First-principles data

Task: estimate the r2SCAN ΔSCF result for a native Hf interstitial in monoclinic HfO2 [P21/c, No. 14] (charge +4, atom: Hf with 7 O at 1.97 to 2.43 Å and 1 Hf at 2.67 Å, part of the defect) (remark: such values missed their lab check, which had only other elements; the frozen core may make Hf's shifts 10 to 20% too large).
Answer: Hf 4f XPS chemical shift relative to the defect-free host 0.65 eV, initial-state Hf 4f binding-energy shift with respect to the pristine crystal 0.81 eV and final-state term of the Hf 4f CLS (referenced to the defect-free bulk) -0.16 eV

Task: estimate the r2SCAN ΔSCF on HSE06 geometries result for a Hf atom (bonded to 5 O at 2.04 to 2.17 Å and 1 Si at 2.79 Å; 2.1 Å from the defect's centre; 1.2 Å into the monoclinic HfO2 from the interface) at an O vacancy (charge 0; 0.5 Å into the monoclinic HfO2 from the interface) in a stack of monoclinic HfO2(001) on amorphous SiO2 (remark: atoms' shifts narrowly missed their lab check; one small model of the interface; the frozen core made Hf's shifts 21% too large in test molecules).
Answer: Hf 4f binding energy shift with respect to the average peak position within the monoclinic HfO2 without the defect 0.08 eV